Calculations on melt-quenched amorphous Si0.72Y0.28O0.71N0.77 with r2SCAN+rVV10 (remark: a learned potential made the glass) yield a harmonic specific heat at 500 K of 0.743 J g⁻¹ K⁻¹ and a harmonic specific heat at 600 K of 0.788 J g⁻¹ K⁻¹.
With r2SCAN+rVV10, we obtain for melt-quenched amorphous SnO2-In2O3-ZnO (molar ratio 64.2:23.5:12.3) (remark: a learned potential made the glass) a harmonic specific heat at 100 K of 0.164 J g⁻¹ K⁻¹, a harmonic specific heat at 150 K of 0.240 J g⁻¹ K⁻¹, a harmonic specific heat at 200 K of 0.299 J g⁻¹ K⁻¹, a harmonic specific heat at 250 K of 0.343 J g⁻¹ K⁻¹, a harmonic specific heat at 300 K of 0.375 J g⁻¹ K⁻¹ and a harmonic specific heat at 400 K of 0.415 J g⁻¹ K⁻¹.